Task: estimate the r2SCAN result for PbSiO3 (P212121, no. 19).
Answer: magnetic moment 0.00 μB/atom